First-principles data

Formula & Space group & Functional & Computed band gap [eV] \\
\hline
Rb2LiYI6 & Fm-3m & DFT-PBEsol & 2.89 \\